How well do first-principles methods describe cubic CdTe?

### Formation energy
| source | value | notes |
|---|---|---|
| experiment | -100.7 kJ/mol, or -0.52188 eV/atom | formation enthalpy, 298.15 K, calorimetry |
| experiment | -24.3 kcal/mol, or -0.5269 eV/atom | formation enthalpy, 298 K |
| LDA | -0.362 eV/atom | calculated |
| revPBE+D3 | -0.291 eV/atom | calculated |
| BLYP | -0.549 eV/atom | calculated |
| PBE0 | -0.607 eV/atom | calculated |
| PBEsol | -0.379 eV/atom | calculated |
| r2SCAN+rVV10 | -0.517 eV/atom | calculated |
| PBE+D3(BJ) | -0.349 eV/atom | calculated |
| optB86b-vdW | -0.373 eV/atom | calculated |
| PBE+D4 | -0.366 eV/atom | calculated |
| r2SCAN | -0.568 eV/atom | calculated |
| HSE06, corrected for spin-orbit coupling | -0.585 eV/atom | calculated |
| MS2 | -0.402 eV/atom | calculated |
| PBE | -0.462 eV/atom | calculated |
| vdW-DF2 | -0.453 eV/atom | calculated |

### Cohesive energy
| source | value | notes |
|---|---|---|
| experiment | 99 kcal/mol, or 2.15 eV per atom | - |
| experiment | 2.2 eV per atom | - |
| AFQMC | 2.291 eV/atom | calculated |
| PBE | 2.04 eV/atom | calculated |
| r2SCAN+rVV10 | 2.43 eV/atom | calculated |
| r2SCAN | 2.24 eV/atom | calculated |
| the RPA on formation and cohesion (on r2SCAN's orbitals) | 2.14 eV/atom | calculated |

### Pressure slope of the gap
| source | value | notes |
|---|---|---|
| experiment | 80 meV/GPa | zincblende, direct gap |
| experiment | 79 meV/GPa | electroreflection |
| experiment | 78 meV/GPa | absorption |
| r2SCAN+rVV10 | 75.3 meV/GPa | calculated |

### Poisson's ratio
| source | value | notes |
|---|---|---|
| experiment | 0.41 | zincblende |
| experiment | 0.4 | - |
| HSE06 | 0.327 | calculated |
| LAK | 0.317 | calculated |
| LDA | 0.352 | calculated |
| PBE | 0.332 | calculated |
| r2SCAN | 0.344 | calculated |
| r2SCAN0 | 0.336 | calculated |
| SevenNet-l3i5 (machine-learned potential) | 0.353 | calculated |
| PBE+D4 | 0.357 | calculated |
| vdW-DF2 | 0.333 | calculated |
| revTPSS | 0.345 | calculated |
| PBE+D3 | 0.356 | calculated |
| PBEsol | 0.348 | calculated |
| PBE0 | 0.329 | calculated |
| B3LYP | 0.309 | calculated |

### Melting point
| source | value | notes |
|---|---|---|
| experiment | 1090 °C, or 1363 K | zincblende |
| experiment | 1098 °C, or 1371 K | cubic |
| experiment | 1091 °C, or 1364 K | ZnS type |
| r2SCAN | 1275 K | calculated |

### Density
| source | value | notes |
|---|---|---|
| experiment | 5.86 g/cm³ | 300 K |
| experiment | 5.85 g/cm³ | cubic |
| experiment | 5.8569 g/cm³ | sphalerite, 298 K, X-ray density |
| r2SCAN+D3 | 5.75 g/cm³ | calculated |
| rev-vdW-DF2 | 5.66 g/cm³ | calculated |
| r2SCAN | 5.652 g/cm³ | calculated |
| r2SCAN+rVV10 | 5.75 g/cm³ | calculated |
| HSEsol | 5.87 g/cm³ | calculated |
| PBE+D3(BJ) | 5.756 g/cm³ | calculated |
| PBE | 5.497 g/cm³ | calculated |
| vdW-DF3-opt2 | 5.69 g/cm³ | calculated |
| HSE06 | 5.61 g/cm³ | calculated |
| PBEsol | 5.824 g/cm³ | calculated |
| LDA | 6.018 g/cm³ | calculated |
| B3LYP | 5.34 g/cm³ | calculated |
| r2SCANh | 5.66 g/cm³ | calculated |
| PBE0 | 5.63 g/cm³ | calculated |